Calculated properties

r2SCAN run on Li3Au (space group Fm-3m), r2SCAN structure (remark: the lattice has imaginary phonons at 295 K in one or more functionals) finished: ⟨v_F⟩ = 9.37 ×10⁵ m/s
r²SCAN + spin-orbit coupling run on CsCl-type LaIn (space group Pm-3m), r2SCAN structure (remark: the lattice has imaginary phonons at 295 K in one or more functionals) finished: ⟨v_F⟩ = 6.64 ×10⁵ m/s
LAK run on intermetallic Mg₃Pt₂Al (space group Fd3̄m), r2SCAN structure finished: ⟨v_F⟩ = 6.47 ×10⁵ m/s
PBEsol run on 1T'-molybdenum ditelluride, r2SCAN structure, axes b < a < c (remark: without dispersion, so weakly bound layers or chains may lie too far apart) finished: ⟨v_F⟩ = 2.50 ×10⁵ m/s
PBEsol run on intermetallic SrAu₂Sn₂ (space group P4/nmm), r2SCAN structure finished: ⟨v_F⟩ = 8.28 ×10⁵ m/s
LAK run on TiS (titanium(II) sulfide) (space group P6̄m2), r2SCAN structure finished: ⟨v_F⟩ = 3.14 ×10⁵ m/s
r2SCAN run on palladium gallium phosphide Pd₅GaP (space group P4/mmm), r2SCAN structure (remark: the lattice has imaginary phonons at 295 K in one or more functionals) finished: ⟨v_F⟩ = 7.37 ×10⁵ m/s
r2SCAN run on intermetallic Sc₅Rh₂In₄ (space group Pbam), r2SCAN structure, axes c < a < b finished: ⟨v_F⟩ = 4.37 ×10⁵ m/s
LAK run on lutetium carbide Lu₄C₇ (space group P2₁/c), r2SCAN structure, axes a < c < b (remark: its Fermi surface is small, so slight doping could change this greatly; it has a gap, or nearly one, in some functional, so may be no metal) finished: ⟨v_F⟩ = 3.39 ×10⁵ m/s
HSE06 run on half-Heusler magnesium silver antimonide, r2SCAN structure (remark: without dispersion, so weakly bound layers or chains may lie too far apart) finished: ⟨v_F⟩ = 7.15 ×10⁵ m/s
PBEsol run on platinum aluminum phosphide Pt₅AlP (space group P4/mmm), r2SCAN structure finished: ⟨v_F⟩ = 7.05 ×10⁵ m/s
r²SCAN + spin-orbit coupling run on sodium calcium tantalum oxide Na₂Ca₂Ta₃O₁₀ (space group I4/mmm), r2SCAN structure finished: ⟨v_F⟩ = 6.26 ×10⁵ m/s
r2SCAN run on Hf2Ag (space group I4/mmm), r2SCAN structure finished: ⟨v_F⟩ = 5.71 ×10⁵ m/s
PBEsol run on LuNi2Al3 (space group P6/mmm), r2SCAN structure finished: ⟨v_F⟩ = 5.63 ×10⁵ m/s
PBEsol run on La5Ni2Al3 (space group Cmcm), r2SCAN structure, axes b < c < a finished: ⟨v_F⟩ = 2.11 ×10⁵ m/s
LAK run on tantalum telluride Ta₂Te₃ (space group C2/m), r2SCAN structure, axes b < c < a (remark: without dispersion, so weakly bound layers or chains may lie too far apart) finished: ⟨v_F⟩ = 3.00 ×10⁵ m/s
HSE06 run on rock-salt lanthanum monosulfide (space group Fm3̄m), r2SCAN structure (remark: without dispersion, so weakly bound layers or chains may lie too far apart) finished: ⟨v_F⟩ = 9.68 ×10⁵ m/s
LAK run on silver molybdenum telluride AgMo₆Te₆ (space group C2/m), r2SCAN structure, axes b < c < a (remark: without dispersion, so weakly bound layers or chains may lie too far apart) finished: ⟨v_F⟩ = 2.43 ×10⁵ m/s
LAK run on intermetallic Pd₃Pb (space group Pm3̄m), r2SCAN structure finished: ⟨v_F⟩ = 5.19 ×10⁵ m/s
HSE06 run on copper niobium telluride CuNbTe₂ (space group P2₁/m), r2SCAN structure, axes b < a < c finished: ⟨v_F⟩ = 3.89 ×10⁵ m/s
HSE06 run on Rh3Te2 (space group Cmcm), r2SCAN structure, axes a < c < b finished: ⟨v_F⟩ = 5.76 ×10⁵ m/s
r2SCAN run on Tl-1212 Cu₂CaSr₂TlO₇, r2SCAN structure finished: ⟨v_F⟩ = 4.88 ×10⁵ m/s
r2SCAN run on intermetallic IrIn₃ (space group P4₂/mnm), r2SCAN structure finished: ⟨v_F⟩ = 4.68 ×10⁵ m/s
r²SCAN + spin-orbit coupling run on La₆Ge₃I₅ (space group C2/m), r2SCAN structure, axes b < c < a (remark: without dispersion, so weakly bound layers or chains may lie too far apart) finished: ⟨v_F⟩ = 4.30 ×10⁵ m/s
PBEsol run on TaRuSi (space group Ima2), r2SCAN structure, axes c < a < b finished: ⟨v_F⟩ = 2.11 ×10⁵ m/s
r²SCAN + spin-orbit coupling run on intermetallic Y₃Zn₁₁ (space group Immm), r2SCAN structure, axes a < b < c finished: ⟨v_F⟩ = 5.80 ×10⁵ m/s
PBEsol run on intermetallic LaPdPb (space group P6̄2m), r2SCAN structure finished: ⟨v_F⟩ = 3.73 ×10⁵ m/s
r2SCAN run on rock-salt silver(I) fluoride (space group Fm3̄m), r2SCAN structure (remark: its Fermi surface is small, so slight doping could change this greatly; it has a gap, or nearly one, in some functional, so may be no metal; the lattice has imaginary phonons at 295 K in one or more functionals) finished: ⟨v_F⟩ = 2.29 ×10⁵ m/s
HSE06 run on BaPd2P2 (space group P4/mmm), r2SCAN structure finished: ⟨v_F⟩ = 10.2 ×10⁵ m/s
LAK run on intermetallic Ca₃Au₄ (space group R3̄), r2SCAN structure finished: ⟨v_F⟩ = 5.88 ×10⁵ m/s
r2SCAN run on intermetallic BaTl₂ (space group P6₃/mmc), r2SCAN structure finished: ⟨v_F⟩ = 6.87 ×10⁵ m/s
PBEsol run on LuHCl (space group R3̄m), r2SCAN structure (remark: without dispersion, so weakly bound layers or chains may lie too far apart) finished: ⟨v_F⟩ = 3.80 ×10⁵ m/s